When PuAc2Na3Se6 [C2/m, #12] is calculated with r²SCAN+rVV10, the computed lowest direct bandgap is 0.98 eV and the computed energy gap including spin-orbit interaction is 0.88 eV. We ran HSE06 on C24H24N2O8 [P-1] and found that its computed lowest direct bandgap is 3.32 eV and its computed energy gap including spin-orbit interaction is 3.26 eV.